| formula | space group | system | theory | remark | result |
|---|---|---|---|---|---|
| HfPdZn2 | F-43m | (110) surface, 6.7 Å film | PBEsol | - | workfunction 4.20 eV |
| V₇W₂Mo₂ | C2/m | (100) facet, film 5.4 angstroms in thickness | HSE03 | - | density of states within about 0.2 eV of the Fermi energy 0.822 states/eV per atom |
| chalcopyrite MgSiP₂ | I4̄2d | Re substituting for Si, 1 in every 8 substituted | evGW0@r2SCAN | - | calculated electronic gap between occupied and empty levels 0.666 eV |
| Sc₃Co₂Zn₃ | P6̄2m | neutral Zn-on-Sc antisite defect, 24-atom cell, μi = μi(pure element) | PET-OMat-S (machine-learned potential) | - | energy of formation 1.14 eV |
| MgZn₂O₃ | P3̄m1 | (101̄0) facet, film 10.4 angstroms in thickness | HSE12 | - | ionization energy 6.25 eV |
| Rb2TeN2 | C2/c | - | DSH | - | calculated maximum gap around the Fermi energy 3.591 eV; calculated electronic gap between occupied and empty levels 3.591 eV |
| RbAgH₂Br₄ | I222 | (100) facet, film 9.2 angstroms in thickness | HSE06 | - | calculated Eg (direct) 3.517 eV |
| PdSe | - | film, in (112̄0) orientation,, ≈11-Å-thick layer | PBEsol | - | workfunction 5.19 eV |
| Ca₃Cu₂Al₇ | C2/m | (100) facet, film 4.5 angstroms in thickness | PBEsol | - | density of states within about 0.2 eV of the Fermi energy 0.640 states/eV per atom |
| BeGeSb₂ | I4̄2d | (110) facet, film 4.1 angstroms in thickness | PBEsol | - | surface energy per unit area 0.66 J m-2 |
| LaIrZn | P6̄m2 | (112̄0) facet, film 4.3 angstroms in thickness | GAM | - | workfunction 2.91 eV |
| Hg₃Zn₂SeTe₄ | Imm2 | neutral Se-on-Te antisite defect (site 4 of 4), 30-atom supercell | PBEsol+D3(BJ) | - | calculated electronic gap between occupied and empty levels 0.000 eV |
| In₃Ga₂Al₃As₈ | P222 | Cd substituting for In (site 2 of 3), 1 in every 6 substituted | PBEsol | doubtful | net magnetic moment of the simulation cell (spin only) 0.236 Bohr magnetons; largest local magnetic moment (spin contribution) 0.027 Bohr magnetons |
| CdBr₂ | R3̄m | two-dimensional crystal, number of layers: 4 | rVV10 | - | calculated bandgap energy 2.52 eV |
| ZrTa₂Pt₂Se₁₀ | P3m1 | - | SOGGA11 | - | density of states within about 0.4 eV of the Fermi energy 0.304 states/eV per atom |
| Mg3Ga | Pmmn | Al substituting for Ga, 1 in 8 | PBEsol | doubtful | density of states within about 0.4 eV of the Fermi energy 0.413 states/eV per atom |
| GaVO₄ | Pnc2 | - | HSE06 | - | heat of formation -2.12 eV atom⁻¹ |
| Zr5NbCN5 | P4/mmm | neutral Nb-on-Zr antisite (next to 1 C and 5 N), 48-atom cell | r²SCAN | - | density of states within about 0.4 eV of the Fermi energy 0.293 states/eV per atom |
| TiV₂Se₆ | - | neutral Se-site vacancy (next to 2 Ti and 1 V) in a sheet, 27-atom supercell | WC | doubtful | workfunction 5.12 eV |
| In₂GeGa₂Te₅ | Cm | Al substituting for Ga (site 2 of 2), 1 in every 6 substituted | r2SCAN+SOC | doubtful: it includes the strain energy of another functional's geometry | energy of substitution -0.16 eV |
| Ca₂MgPt₄Ge₃ | C222 | - | PBEsol | doubtful: the cells may differ in a second way, such as a distortion that only some of them made, so their differences needn't come from the stated change | density of states within about 0.4 eV of the Fermi energy 0.511 states/eV per atom |
| SrAg₂GaSn | Imm2 | (010) facet, film 4.5 angstroms in thickness | r2SCAN+SOC | - | density of states within about 0.2 eV of the Fermi energy 0.523 states/eV per atom |
| SrZnGa | Imm2 | - | r2SCAN+SOC | - | density of states within about 0.4 eV of the Fermi energy 0.401 states/eV per atom |
| U₂SbN₂ | I4/mmm | - | LDA | - | calculated bandgap energy 0.00 eV |